Simulation summary

La-doped HfO2/SiO2 on Si(001), O atom (bonded to 1 B at 1.35 Å and 1 Si at 1.67 Å with an angle of 136°; bonded to the added B; 0.3 Å into the Si from the Si/SiO2 interface at the channel's lower face) at a Si dangling bond (backed by two Si and one O) with B in place of the Si (charge 0; 1.0 Å into the Si from the Si/SiO2 interface at the channel's lower face) in a stack
functional: PBEsol ΔSCF on HSE06 geometries
remark: atoms' shifts narrowly missed their lab check; one small model of the interface; includes this model's interface dipole
core-level O 1s binding-energy shift (relative to the mean line inside the amorphous SiO2 on the channel's upper face without the defect): -0.76 eV
initial-state part of the O 1s shift (relative to the mean line inside the amorphous SiO2 on the channel's upper face without the defect): 0.40 eV
final-state (screening) part of the O 1s shift (relative to the mean line inside the amorphous SiO2 on the channel's upper face without the defect): -1.16 eV

α-cristobalite SiO2(101) with 4.9 single silanols per nm², O atom (in C4H10AlO3; bonded to H and O; donating an H bond to O) of the adsorbed product of the step O-AlEt2* + O3 → O-AlEt(CH2CH2-OOOH)* (earlier: AlEt3 monomer binds at O-H and loses Et as C2H6), coverage 0.61 per nm²
functional: HSE06 ΔSCF on r2SCAN+rVV10 geometries
remark: not checked against measurements; the product may have lower forms; less sure, as electrons probably drifted into a level that the hole pulls down
core-level O 1s binding-energy shift (relative to O bonded to O in gaseous O3): -2.66 eV

1L MoS2 covered by amorphous HfO2, O atom (bonded to 3 Hf at 2.03 to 2.19 Å; 4.4 Å from the defect's centre; 6.6 Å into the amorphous HfO2 from the interface) at an O vacancy (charge +2; 5.1 Å into the amorphous HfO2 from the interface) in a stack
functional: r2SCAN ΔSCF on HSE06+D3(BJ) geometries
remark: atoms' shifts narrowly missed their lab check; one small model of the interface; includes a wider rearrangement of the stack
core-level O 1s binding-energy shift (relative to the mean line inside the amorphous HfO2 without the defect): 0.41 eV

a-InGaO (In:Ga = 1:1), O atom (neighbours In at 2.13 Å (which has 6 O), In at 2.14 Å (5 O), In at 2.16 Å (6 O)), quenched, defect-free, sample ID 5
functional: r2SCAN ΔSCF
remark: not checked against measurements; a learned potential made the glass
core-level O 1s binding-energy shift (relative to its element's mean in the defect-free film): -0.62 eV

a-GaZnO (Ga:Zn = 1:2), O atom (neighbours Ga at 1.81 Å (which has 3 O), Ga at 1.85 Å (4 O), Zn at 1.92 Å (3 O); 2.54 Å from the defect) at an O vacancy (charge 0; the missing O was bonded to 3 Ga and 1 Zn; nearest metals Ga at 1.6 Å, Ga at 1.7 Å, Ga at 2.1 Å, Zn at 2.4 Å and Ga at 3.1 Å)
functional: LAK ΔSCF on r2SCAN geometries
remark: not checked against measurements; a learned potential made the glass
core-level O 1s binding-energy shift (relative to its element's mean in the defect-free film): 0.90 eV

1L WSe2 covered by amorphous HfO2, O atom (bonded to 4 Hf at 2.07 to 2.44 Å; 5.1 Å from the defect's centre; 3.0 Å into the amorphous HfO2 from the interface) at an O vacancy (charge 0; 6.4 Å into the amorphous HfO2 from the interface) in a stack
functional: HSE06 ΔSCF on HSE06+D3(BJ) geometries
remark: atoms' shifts narrowly missed their lab check; one small model of the interface
core-level O 1s binding-energy shift (relative to the mean line inside the amorphous HfO2 without the defect): -0.18 eV

hydroxylated h-La2O3(0001) with 10.0 OH nm⁻², surface O atom (bonded to 2 La, and to C of the adsorbate; accepting an H bond from O; level with the adsorbate-free surface's top heavy atom) beside intact adsorbed hexafluoroacetylacetone (enol), areal coverage of 0.83 per square nanometer
functional: r2SCAN ΔSCF on r2SCAN+rVV10 geometries
remark: its lab check passed, but had no case like this; one of several forms of this termination; the surface is metastable, as it has a lower form; the substrate's O line converged slowly; a bond of the surface opens; a little less sure, as it converged slowly
core-level O 1s binding-energy shift (relative to the substrate's own line): 2.46 eV
final-state (screening) part of the O 1s shift (relative to the substrate's own line): 1.06 eV

a-InGaO (In:Ga = 1:5), O atom (neighbours Ga at 1.84 Å (which has 4 O), Ga at 1.86 Å (5 O), Ga at 1.93 Å (4 O); 2.46 Å from the defect) at an O vacancy with two H 3.9 and 4.1 Å away (charge 0; as two H on metals; the missing O was bonded to 3 Ga; the metals nearest to the vacant site are Ga at 2.1 Å, Ga at 2.1 Å, Ga at 2.8 Å, Ga at 2.9 Å and Ga at 2.9 Å)
functional: HSE06 ΔSCF on r2SCAN geometries
remark: not checked against measurements; a learned potential made the glass; includes a lasting rearrangement of the glass
core-level O 1s binding-energy shift (relative to its element's mean in the defect-free film): -0.29 eV

amorphous Al2O3 with an amorphous HfO2 overlayer, O atom (bonded to 1 Al at 1.70 Å and 1 Hf at 1.90 Å with an angle of 147°; 1.5 Å from the defect's centre; 0.4 Å into the amorphous Al2O3 from the interface) at an O vacancy (charge +2; 0.5 Å into the amorphous Al2O3 from the interface) in a stack
functional: r2SCAN ΔSCF on HSE06 geometries
remark: atoms' shifts narrowly missed their lab check; one small model of the interface; includes a wider rearrangement of the stack
core-level O 1s binding-energy shift (relative to the mean line inside the amorphous Al2O3 without the defect): -0.32 eV

clean m-HfO2(-111), O atom (bonded to C, and to Hf of the surface; O-C 1.27 Å, O-surface Hf 2.20 Å) of intact adsorbed dicobalt hexacarbonyl tert-butylacetylene, areal coverage of 0.76 per square nanometer
functional: r2SCAN ΔSCF on r2SCAN+rVV10 geometries
remark: not checked against measurements; at best metastable, as a reacted form is lower
core-level O 1s binding-energy shift (relative to O bonded to C in gaseous CCTBA): -3.05 eV
initial-state part of the O 1s shift (relative to O bonded to C in gaseous CCTBA): -1.87 eV
final-state (screening) part of the O 1s shift (relative to O bonded to C in gaseous CCTBA): -1.18 eV

amorphous In-Ga-Zn-O (In:Ga:Zn = 1:2:1), O atom (neighbours Zn at 1.92 Å (which has 4 O), Ga at 1.99 Å (5 O), Ga at 2.09 Å (6 O), In at 2.18 Å (6 O)), quenched, defect-free, sample ID 8
functional: HSE06 ΔSCF on r2SCAN geometries
remark: not checked against measurements; a learned potential made the glass
core-level O 1s binding-energy shift (relative to its element's mean in the defect-free film): -0.27 eV

a-InGaO (In:Ga = 3:1), O atom (neighbours Ga at 1.85 Å (which has 5 O), In at 2.11 Å (6 O), In at 2.21 Å (7 O), In at 2.26 Å (5 O)), quenched, defect-free, sample ID 8
functional: r2SCAN ΔSCF
remark: not checked against measurements; a learned potential made the glass
core-level O 1s binding-energy shift (relative to its element's mean in the defect-free film): 0.27 eV

amorphous In-Ga-Zn-O (In:Ga:Zn = 4:1:1), O atom (of a hydroxyl; neighbours In at 2.14 Å (which has 6 O), In at 2.21 Å (5 O); H at 0.985 Å; 0.99 Å from the defect) at interstitial H (charge -1; as a hydroxyl; nearest metals In at 2.6 Å, In at 2.7 Å, In at 2.7 Å, In at 3.0 Å and In at 3.1 Å)
functional: LAK ΔSCF on r2SCAN geometries
remark: a learned potential made the glass; it may ionize in a larger cell; metals trap two of the electrons, and in HSE06 such forms are almost never as stable as charge +1; without the cell's charged background, about 0.2 eV higher per unit of positive charge
core-level O 1s binding-energy shift (relative to its element's mean in the defect-free film): 0.98 eV

GeO2/Ge(001) structure after nitridation, O atom (bonded to 1 P at 1.60 Å and 1 Ge at 1.75 Å with an angle of 141°; bonded to the added P; 3.5 Å into the amorphous GeO2 from the interface) at a Ge dangling bond (backed by three O) with P in place of the Ge (charge 0; 5.1 Å into the amorphous GeO2 from the interface) in a stack
functional: HSE06 ΔSCF
remark: atoms' shifts narrowly missed their lab check; one small model of the interface
core-level O 1s binding-energy shift (relative to the mean line inside the amorphous GeO2 without the defect): -0.05 eV

amorphous In-Ga-Zn-O (In:Ga:Zn = 1:4:1), O atom (of a hydroxyl; neighbours Ga at 1.87 Å (which has 4 O), In at 2.25 Å (6 O); H at 0.971 Å; 0.97 Å from the defect) at interstitial H (charge +1; as a hydroxyl; nearest metals Ga at 2.3 Å, In at 2.8 Å, Ga at 3.0 Å, Zn at 3.1 Å and Ga at 3.2 Å)
functional: HSE06 ΔSCF on r2SCAN geometries
remark: a learned potential made the glass; includes a lasting rearrangement of the glass; without the cell's charged background, about 0.2 eV higher per unit of positive charge
core-level O 1s binding-energy shift (relative to its element's mean in the defect-free film): 1.43 eV

1L WS2 covered by amorphous HfO2, O atom (bonded to 1 H at 0.96 Å and 3 Hf at 2.22 to 2.33 Å; bonded to the added H; 6.0 Å into the amorphous HfO2 from the interface) at interstitial H (charge +1; 5.8 Å into the amorphous HfO2 from the interface) in a stack
functional: r2SCAN ΔSCF on HSE06+D3(BJ) geometries
remark: atoms' shifts narrowly missed their lab check; one small model of the interface
core-level O 1s binding-energy shift (relative to the same atom without the defect): 2.41 eV

amorphous Ga-Zn oxide (Ga:Zn = 5:1), O atom (neighbours Ga at 1.86 Å (which has 4 O), Ga at 1.91 Å (4 O), Ga at 2.06 Å (5 O); 1.6 Å from the defect) at an O vacancy (charge +2; the missing O was bonded to 2 Ga and 1 Zn; nearest metals Ga at 2.0 Å, Ga at 2.1 Å, Zn at 2.5 Å, Ga at 3.6 Å and Zn at 3.7 Å)
functional: HSE06 ΔSCF on r2SCAN geometries
remark: not checked against measurements; a learned potential made the glass; without the cell's charged background, about 0.2 eV higher per unit of positive charge
core-level O 1s binding-energy shift (relative to its element's mean in the defect-free film): 0.78 eV

amorphous InGaZnO4 with an amorphous SiO2 overlayer, O atom (bonded to 2 Ga at 1.82 to 1.88 Å and 1 Zn at 1.94 Å; 2.8 Å from the defect's centre; 5.6 Å into the amorphous InGaZnO4 from the interface) at an O vacancy with added F (charge +1; 6.4 Å into the amorphous InGaZnO4 from the interface) in a stack
functional: r2SCAN ΔSCF on HSE06 geometries
remark: atoms' shifts narrowly missed their lab check; one small model of the interface
core-level O 1s binding-energy shift (relative to the mean line inside the amorphous InGaZnO4 without the defect): 0.98 eV

amorphous InGaZn4O7 with an amorphous HfO2 overlayer, O atom (bonded to 1 Ga at 1.84 Å and 3 Zn at 2.01 to 2.13 Å; 3.0 Å from the defect's centre; 4.0 Å into the amorphous InGaZn4O7 from the interface) at an O vacancy with added 2 F (charge 0; 1.3 Å into the amorphous InGaZn4O7 from the interface) in a stack
functional: HSE06 ΔSCF
remark: atoms' shifts narrowly missed their lab check; one small model of the interface
core-level O 1s binding-energy shift (relative to the same atom without the defect): -0.39 eV

a-Al2O3/β-Ga2O3(-201), O atom (bonded to 3 Al at 1.75 to 1.89 Å; 4.4 Å from the defect's centre; 1.0 Å into the amorphous Al2O3 from the interface) at an O vacancy (charge +2; 1.0 Å into the amorphous Al2O3 from the interface) in a stack
functional: PBEsol ΔSCF on HSE06 geometries
remark: atoms' shifts narrowly missed their lab check; one small model of the interface; the glass has partly ordered; includes this model's interface dipole
core-level O 1s binding-energy shift (relative to the mean line inside the β-Ga2O3 without the defect): 1.15 eV
initial-state part of the O 1s shift (relative to the mean line inside the β-Ga2O3 without the defect): 0.26 eV
final-state (screening) part of the O 1s shift (relative to the mean line inside the β-Ga2O3 without the defect): 0.89 eV

amorphous In-Ga-Zn oxide (In:Ga:Zn = 1:1:2), O atom (of a hydroxyl; neighbours Zn at 2.00 Å (which has 4 O), Zn at 2.05 Å (3 O), Zn at 2.05 Å (6 O); H at 0.980 Å; 0.98 Å from the defect) at interstitial H (charge -1; as a hydroxyl; nearest metals Zn at 2.5 Å, Zn at 2.5 Å, Zn at 2.7 Å, Ga at 2.8 Å and In at 3.1 Å)
functional: r2SCAN ΔSCF
remark: a learned potential made the glass; it may ionize in a larger cell; metals trap two of the electrons, and in HSE06 such forms are almost never as stable as charge +1; includes a lasting rearrangement of the glass; without the cell's charged background, about 0.2 eV higher per unit of positive charge
core-level O 1s binding-energy shift (relative to its element's mean in the defect-free film): 0.76 eV

clean m-ZrO2(001), O atom (in ClMoO2; bonded to Mo, and to Zr of the surface; O-Mo 1.77 Å, O-surface Zr 2.20 Å) of reacted MoO2Cl2 (split into ClMoO2 (on O and Zr) and Cl (on Zr)), areal coverage of 0.93 per square nanometer
functional: r2SCAN ΔSCF on r2SCAN+rVV10 geometries
remark: not checked against measurements; the surface is metastable, as it has a lower form; other products may be lower
core-level O 1s binding-energy shift (relative to O bonded to Mo in gaseous MoO2Cl2): -2.22 eV
initial-state part of the O 1s shift (relative to O bonded to Mo in gaseous MoO2Cl2): -0.58 eV
final-state (screening) part of the O 1s shift (relative to O bonded to Mo in gaseous MoO2Cl2): -1.64 eV

hydroxylated α-Al2O3(1-102), with 4.1 terminal OH and 4.1 bridging OH per nm², O atom (bonded to H and C, and to Al of the surface; accepting an H bond from O, donating an H bond to O) of intact adsorbed MeOH, coverage 0.82 per nm²
functional: PBEsol ΔSCF on r2SCAN+rVV10 geometries
remark: not checked against measurements
core-level O 1s binding-energy shift (relative to O bonded to H and C in gaseous MeOH): -0.67 eV

model 3 of the SiO2/Si(001) interface, O atom (bonded to 2 Si at 1.62 to 1.63 Å with an angle of 137°; 3.5 Å from the defect's centre; 3.0 Å into the amorphous SiO2 from the interface) at a Si dangling bond (backed by three Si, a centre of the Pb family) with added NH2 (charge 0; 0.1 Å into the amorphous SiO2 from the interface) in a stack
functional: HSE06 ΔSCF
remark: atoms' shifts narrowly missed their lab check; one small model of the interface
core-level O 1s binding-energy shift (relative to the same atom without the defect): 0.08 eV

amorphous In-Ga-Zn-O (In:Ga:Zn = 1:3:2), O atom (of a hydroxyl; neighbours Ga at 1.83 Å (which has 4 O), Zn at 1.92 Å (4 O); H at 0.981 Å; 0.98 Å from the defect) at interstitial H (charge +1; as a hydroxyl; nearest metals Ga at 2.4 Å, Zn at 2.6 Å, Ga at 2.7 Å, Ga at 2.9 Å and Zn at 3.0 Å)
functional: HSE06 ΔSCF on r2SCAN geometries
remark: a learned potential made the glass; without the cell's charged background, about 0.2 eV higher per unit of positive charge
core-level O 1s binding-energy shift (relative to its element's mean in the defect-free film): 1.74 eV

a-InZnO (In:Zn = 1:2), O atom (neighbours Zn at 1.86 Å (which has 4 O), In at 2.04 Å (6 O), In at 2.17 Å (5 O); 2.55 Å from the defect) at interstitial H (charge -1; as H on metal; nearest metals In at 1.9 Å, In at 2.0 Å, Zn at 2.8 Å, In at 2.9 Å and Zn at 3.1 Å)
functional: HSE06 ΔSCF on r2SCAN geometries
remark: not checked against measurements; a learned potential made the glass; usually not the lowest form at this charge; without the cell's charged background, about 0.2 eV higher per unit of positive charge
core-level O 1s binding-energy shift (relative to its element's mean in the defect-free film): -0.55 eV

amorphous In-Ga-Zn-O (In:Ga:Zn = 1:3:6), O atom (of a hydroxyl; neighbours Zn at 1.96 Å (which has 4 O), In at 2.03 Å (4 O); H at 0.993 Å; 0.99 Å from the defect) at interstitial H (charge +1; as a hydroxyl; nearest metals Zn at 2.5 Å, Ga at 2.7 Å, In at 2.8 Å, Zn at 3.0 Å and Zn at 3.1 Å)
functional: LAK ΔSCF on r2SCAN geometries
remark: a learned potential made the glass; without the cell's charged background, about 0.2 eV higher per unit of positive charge
core-level O 1s binding-energy shift (relative to its element's mean in the defect-free film): 1.01 eV

a-In2O3, random atom, defects: none
functional: HSE06 ΔSCF on r2SCAN geometries
remark: not checked against measurements; a learned potential made the glass
core-level O 1s binding-energy shift (relative to its element's mean in the defect-free film, highest of 56 sites): 0.79 eV
scatter (1σ) of the core-level O 1s binding-energy shift (over 56 sites): 0.35 eV
core-level O 1s binding-energy shift (relative to its element's mean in the defect-free film, mean over the 19 sites where it's bonded to 3 In): -0.27 eV
core-level O 1s binding-energy shift (relative to its element's mean in the defect-free film, mean over the 37 sites where it's bonded to 4 In): 0.17 eV

(2×2) phase of fcc-site O on Ir(111) at 1/4 ML coverage, O atom (bonded to N) of intact adsorbed Co(CO)3(NO), areal coverage of 0.98 per square nanometer
functional: RPBE ΔSCF on r2SCAN+rVV10 geometries
remark: not checked against measurements; partly dissociated, with a bond stretched by over 18%; at best metastable, as a reacted form is lower
core-level O 1s binding-energy shift (relative to O bonded to N in gaseous Co(CO)3(NO), after adding the adsorbate-free surface's work function): -3.54 eV

amorphous InGaZnO4 with an amorphous Al2O3 overlayer, O atom (bonded to 1 Ga at 1.81 Å, 1 Zn at 1.91 Å and 1 In at 2.21 Å; 5.6 Å from the defect's centre; 1.7 Å into the amorphous InGaZnO4 from the interface) at an O vacancy with added 2 H (charge +4; 1.9 Å into the amorphous InGaZnO4 from the interface) in a stack
functional: r2SCAN ΔSCF on HSE06 geometries
remark: atoms' shifts narrowly missed their lab check; one small model of the interface; includes a wider rearrangement of the stack; atoms move off their sites; the passivant doesn't stay bonded at the defect
core-level O 1s binding-energy shift (relative to the same atom without the defect): 1.01 eV

amorphous SiO2 with an amorphous Al2O3 overlayer, O atom (bonded to 3 Al at 1.73 to 1.88 Å; 3.7 Å from the defect's centre; 5.4 Å into the amorphous Al2O3 from the other interface) at an O vacancy (charge 0; 4.4 Å into the amorphous Al2O3 from the interface) in a stack
functional: HSE06 ΔSCF
remark: atoms' shifts narrowly missed their lab check; one small model of the interface; includes a wider rearrangement of the stack; atoms move off their sites
core-level O 1s binding-energy shift (relative to the mean line inside the amorphous Al2O3 without the defect): -0.39 eV

HfO2/SiO2 on s-Si0.5Ge0.5(001) (pseudomorphic to Si), mean line of the regular O atoms inside the amorphous HfO2 in a stack
functional: HSE06 ΔSCF
remark: one small model of the interface; the alloy is an ordered stand-in; includes this model's interface dipole
core-level O 1s binding-energy shift (relative to the mean line inside the amorphous SiO2 on the channel's upper face): -1.42 eV